At the GGA-PBEsol level, Al2 Ga1 Sb3 (Cm) shows an energy relative to the Imm2 ordering of -0.163 meV/atom.

According to PBE+D3, In2Ga2AlN5 (C222) (remark: doubtful: it includes the strain energy of another functional's geometry) has an energy relative to the Imm2 ordering of -0.480 meV/atom.

According to GGA-PBE, In2AlAs3 (Cm) (Cm order) has an energy relative to the Imm2 ordering of 7.328 meV/atom.

According to GGA-PBE, As1 Ga3 P2 (Cm) (ordered, space group Cm) has an energy relative to the Imm2 ordering of 1.850 meV/atom.